Computed values

An As dopant on a P site (As_P) in SnP₂O₆F₂ (space group P3̄) (1 in every 6 substituted) was studied in LDA, where its calculated widest DOS gap near the Fermi level E_F equals 4.062 eV and its calculated occupied-unoccupied gap equals 4.062 eV.
Within PBEsol, Ni substituting for Ga in Ga2SiO5 (space group Cmcm) (12.5% Ni) (remark: doubtful) is found to have a calculated widest DOS gap near the Fermi level E_F of 1.144 eV.
GeSb₄S₇ (space group P2₁/m) was studied in HSE06, where its calculated widest DOS gap near the Fermi level E_F equals 1.606 eV and its calculated occupied-unoccupied gap equals 1.606 eV.
Within optB88-vdW, a neutral vacant S site (Va_S) (next to 1 Al, 2 Cd and 1 Cu) in CuCdAlS₃ (space group Cm) (36 atoms per supercell) is found to have a calculated widest DOS gap near the Fermi level E_F of 0.723 eV and a calculated occupied-unoccupied gap of 0.723 eV.